DFT results

CuSnP$_2$ [I$\bar{4}$2d, tetragonal], (110)-oriented surface, 5.9 Å film by DFT (LDA) → computed energy band gap 0.00 eV